Computed values

According to LAK on r²SCAN geometries, an In atom (bonded to 5 O; 3.24 Å from the defect) at an O vacancy (charge +2; the missing O was bonded to 2 Ga and 1 Zn; nearest metals Ga at 2.1 Å, Zn at 2.2 Å, Ga at 2.6 Å, Zn at 3.0 Å and In at 3.2 Å) in amorphous InGaZnO<sub>4</sub> (remark: such values missed their lab check, which had only other elements; a learned potential made the glass) has a ¹¹⁵In quadrupole coupling C_Q (eQV_zz/h) of 152 MHz.

At the r²SCAN level, an In atom (bonded to 5 O at 2.02 to 2.25 Å) in amorphous In-Ga-Zn oxide (In:Ga:Zn = 3:1:2) (defect-free, quenched sample 4) (remark: such values missed their lab check, which had only other elements; a learned potential made the glass) shows a ¹¹⁵In quadrupole coupling C_Q (eQV_zz/h) of -209 MHz and an asymmetry η<sub>Q</sub> of the quadrupole coupling tensor of 0.34.

At the LAK on r²SCAN geometries level, an In atom (bonded to 6 O; 3.22 Å from the defect) at interstitial H (charge +1; as a hydroxyl; nearest metals In at 2.7 Å, In at 2.7 Å, In at 2.8 Å, In at 3.2 Å and Ga at 3.4 Å) in amorphous multicomponent oxide with In, Ga and Zn cations in a mole ratio of 2:1:1 (remark: such values missed their lab check, which had only other elements; a learned potential made the glass; the sign means little, as η is near 1) shows a ¹¹⁵In quadrupole coupling C_Q (eQV_zz/h) of -295 MHz.

According to r²SCAN, an In atom (with a share of the trapped electrons; neighbours O at 2.10, 2.10, 2.16, 2.43 and 2.59 Å; nearest metal Ga at 2.60 Å; 2.71 Å from the defect) at interstitial H (charge -1; as a hydroxyl; nearest metals Zn at 2.4 Å, In at 2.7 Å, Ga at 2.7 Å, Zn at 2.7 Å and In at 2.8 Å) in amorphous multicomponent oxide with In, Ga and Zn cations in a mole ratio of 1:3:2 (remark: such values missed their lab check, which had only other elements; a learned potential made the glass; metals trap two of the electrons, and in HSE06 such forms are almost never as stable as charge +1; includes a lasting rearrangement of the glass) has a ¹¹⁵In quadrupole coupling C_Q (eQV_zz/h) of -312 MHz and an asymmetry η<sub>Q</sub> of the quadrupole coupling tensor of 0.57.

At the LAK on r²SCAN geometries level, an In atom (with a share of the trapped electrons; neighbours O at 2.16, 2.22, 2.26, 2.26 and 2.34 Å; nearest metal Zn at 3.12 Å; 5.85 Å from the defect) at interstitial H (charge -1; as a hydroxyl; nearest metals In at 2.6 Å, In at 2.7 Å, In at 2.8 Å, In at 2.9 Å and In at 2.9 Å) in amorphous In-Zn-O with In:Zn = 5:1 (remark: such values missed their lab check, which had only other elements; a learned potential made the glass; it may ionize in a larger cell; metals trap two of the electrons, and in HSE06 such forms are almost never as stable as charge +1; includes a lasting rearrangement of the glass) shows a ¹¹⁵In quadrupole coupling C_Q (eQV_zz/h) of -122 MHz and an asymmetry η<sub>Q</sub> of the quadrupole coupling tensor of 0.51.

At the LAK on r²SCAN geometries level, an In atom (bonded to 5 O; 2.78 Å from the defect) at interstitial H (charge +1; as a hydroxyl; nearest metals In at 2.5 Å, Zn at 2.7 Å, In at 2.8 Å, Ga at 2.9 Å and In at 3.1 Å) in amorphous multicomponent oxide with In, Ga and Zn cations in a mole ratio of 2:1:2 (remark: such values missed their lab check, which had only other elements; a learned potential made the glass) shows a ¹¹⁵In quadrupole coupling C_Q (eQV_zz/h) of 220 MHz.

According to LAK on r²SCAN geometries, an In atom (bonded to 6 O at 2.10 to 2.48 Å) in amorphous In-Ga-O with In:Ga = 1:1 (defect-free, quenched sample 3) (remark: such values missed their lab check, which had only other elements; a learned potential made the glass; the sign means little, as η is near 1) has a ¹¹⁵In quadrupole coupling C_Q (eQV_zz/h) of -180 MHz.

According to LAK on r²SCAN geometries, an In atom (bonded to 5 O; 3.55 Å from the defect) at interstitial H (charge +1; as a hydroxyl; nearest metals In at 2.6 Å, In at 2.6 Å, In at 2.7 Å, In at 2.8 Å and Zn at 3.5 Å) in amorphous In-Ga-Zn oxide (In:Ga:Zn = 5:1:6) (remark: such values missed their lab check, which had only other elements; a learned potential made the glass; includes a lasting rearrangement of the glass) has a ¹¹⁵In quadrupole coupling C_Q (eQV_zz/h) of 226 MHz.

According to LAK on r²SCAN geometries, an In atom (bonded to 6 O; 3.91 Å from the defect) at an O vacancy holding one H (charge -1; as H on metal; the missing O was bonded to 4 In; nearest metals In at 1.7 Å, In at 1.9 Å, In at 2.2 Å, In at 3.1 Å and In at 3.7 Å) in amorphous multicomponent oxide with In, Ga and Zn cations in a mole ratio of 10:1:1 (remark: such values missed their lab check, which had only other elements; a learned potential made the glass; it may ionize in a larger cell; metals trap two of the electrons, and in HSE06 such forms are almost never as stable as charge +1) has a ¹¹⁵In quadrupole coupling C_Q (eQV_zz/h) of 172 MHz.

At the HSE06 on r²SCAN geometries level, an In atom (bonded to 5 O; 3.82 Å from the defect) at interstitial H (charge +1; as a hydroxyl; nearest metals Zn at 2.4 Å, Zn at 2.4 Å, In at 2.7 Å, In at 2.8 Å and In at 2.8 Å) in amorphous multicomponent oxide with In, Ga and Zn cations in a mole ratio of 2:1:3 (remark: such values missed their lab check, which had only other elements; a learned potential made the glass) shows a ¹¹⁵In quadrupole coupling C_Q (eQV_zz/h) of -327 MHz.

According to r²SCAN with semicore states, an In atom (bonded to 5 O at 1.99 to 2.34 Å) in amorphous In<sub>2</sub>O<sub>3</sub> (defect-free, quenched sample 3) (remark: such values missed their lab check, which had only other elements; a learned potential made the glass) has a ¹¹⁵In quadrupole coupling C_Q (eQV_zz/h) of -342 MHz.

According to r²SCAN, an In atom (bonded to 6 O; 2.78 Å from the defect) at interstitial H (charge -1; as a hydroxyl; nearest metals In at 2.4 Å, In at 2.6 Å, In at 2.7 Å, In at 2.8 Å and Ga at 3.1 Å) in amorphous In-Ga-O with In:Ga = 2:1 (remark: such values missed their lab check, which had only other elements; a learned potential made the glass; metals trap two of the electrons, and in HSE06 such forms are almost never as stable as charge +1) has a ¹¹⁵In quadrupole coupling C_Q (eQV_zz/h) of 229 MHz and an asymmetry η<sub>Q</sub> of the quadrupole coupling tensor of 0.41.

According to r²SCAN with semicore states, an In atom (bonded to 6 O at 2.12 to 2.27 Å) in amorphous multicomponent oxide with In, Ga and Zn cations in a mole ratio of 1:1:2 (defect-free, quenched sample 5) (remark: such values missed their lab check, which had only other elements; a learned potential made the glass; the sign means little, as η is near 1) has a ¹¹⁵In quadrupole coupling C_Q (eQV_zz/h) of -217 MHz.

At the HSE06 on r²SCAN geometries level, an In atom (bonded to 5 O; 3.82 Å from the defect) at interstitial H (charge -1; as H on metal; nearest metals Ga at 1.6 Å, Ga at 2.4 Å, Zn at 2.5 Å, Zn at 3.0 Å and In at 3.5 Å) in amorphous In-Ga-Zn oxide (In:Ga:Zn = 2:2:1) (remark: such values missed their lab check, which had only other elements; a learned potential made the glass; usually not the lowest form at this charge; includes a lasting rearrangement of the glass) shows a ¹¹⁵In quadrupole coupling C_Q (eQV_zz/h) of -212 MHz.

According to LAK on r²SCAN geometries, an In atom (bonded to 5 O; to 6 O without the defect; 3.89 Å from the defect) at an O vacancy holding one H (charge +1; as H on metal; the missing O was bonded to 3 In and 1 Ga; nearest metals In at 2.1 Å, In at 2.4 Å, In at 2.5 Å, Ga at 3.2 Å and Ga at 3.4 Å) in amorphous In-Ga-O with In:Ga = 3:1 (remark: such values missed their lab check, which had only other elements; a learned potential made the glass; includes a lasting rearrangement of the glass) has a ¹¹⁵In quadrupole coupling C_Q (eQV_zz/h) of -128 MHz.

At the HSE06 on r²SCAN geometries level, an In atom (with a share of the trapped electrons; neighbours O at 2.17, 2.17, 2.18 and 2.35 Å; nearest metal Zn at 2.91 Å; 5.68 Å from the defect) at interstitial H (charge -1; as a hydroxyl; nearest metals Ga at 2.3 Å, Zn at 2.4 Å, Zn at 2.7 Å, Zn at 2.8 Å and In at 3.0 Å) in amorphous multicomponent oxide with In, Ga and Zn cations in a mole ratio of 1:3:6 (remark: such values missed their lab check, which had only other elements; a learned potential made the glass; metals trap two of the electrons, and in HSE06 such forms are almost never as stable as charge +1; the sign means little, as η is near 1) shows a ¹¹⁵In quadrupole coupling C_Q (eQV_zz/h) of -187 MHz and an asymmetry η<sub>Q</sub> of the quadrupole coupling tensor of 0.98.

At the HSE06 on r²SCAN geometries level, an In atom (with a share of the trapped electrons; neighbours O at 2.08, 2.18, 2.20 and 2.32 Å; nearest metal Zn at 3.10 Å; 3.29 Å from the defect) at an O vacancy holding one H (charge -1; as H on metal; the missing O was bonded to 4 Zn; nearest metals Zn at 1.9 Å, Zn at 2.1 Å, Zn at 2.1 Å, Zn at 2.8 Å and Zn at 3.0 Å) in amorphous multicomponent oxide with In, Ga and Zn cations in a mole ratio of 1:1:4 (remark: such values missed their lab check, which had only other elements; a learned potential made the glass; it may ionize in a larger cell; metals trap two of the electrons, and in HSE06 such forms are almost never as stable as charge +1) shows a ¹¹⁵In quadrupole coupling C_Q (eQV_zz/h) of -263 MHz and an asymmetry η<sub>Q</sub> of the quadrupole coupling tensor of 0.42.

According to r²SCAN, an In atom (bonded to 5 O; to 6 O without the defect; 3.89 Å from the defect) at an O vacancy holding one H (charge +1; as H on metal; the missing O was bonded to 4 In; nearest metals In at 2.1 Å, In at 2.2 Å, In at 2.6 Å, In at 3.0 Å and In at 3.5 Å) in amorphous In-Zn-O with In:Zn = 2:1 (remark: such values missed their lab check, which had only other elements; a learned potential made the glass) has a ¹¹⁵In quadrupole coupling C_Q (eQV_zz/h) of 210 MHz and an asymmetry η<sub>Q</sub> of the quadrupole coupling tensor of 0.80.

According to r²SCAN, an In atom (bonded to 6 O; 3.27 Å from the defect) at interstitial H (charge -1; as H on metal; nearest metals In at 1.8 Å, In at 1.9 Å, Zn at 3.1 Å, In at 3.3 Å and Ga at 3.3 Å) in amorphous In-Ga-Zn oxide (In:Ga:Zn = 4:1:1) (remark: such values missed their lab check, which had only other elements; a learned potential made the glass; usually not the lowest form at this charge) has a ¹¹⁵In quadrupole coupling C_Q (eQV_zz/h) of -116 MHz and an asymmetry η<sub>Q</sub> of the quadrupole coupling tensor of 0.46.